With DFT-HSE06, we obtain for La2ScAg (P4mm) (remark: doubtful: it includes the strain energy of another functional's geometry) a formation energy per atom of -0.08 eV atom⁻¹.

Calculations on the (100) surface of TaNbWMo3 (P21/m) (13.5 Å film) with SevenNet-l3i5 (machine-learned potential) yield an E_surf of 2.38 J m⁻².

With PBEsol+D3(BJ), we obtain for the Ga2Al3P5 (100) surface (C2) (17.3 Å thick film) an electron affinity of 4.44 eV.

With r²SCAN+rVV10, we obtain for a cobalt substitutional on silver in AgNCO (R-3) (1 in every 6 substituted) a net μ_spin per cell of 2 Bohr magnetons and a largest on-site spin moment of 1.845 Bohr magnetons.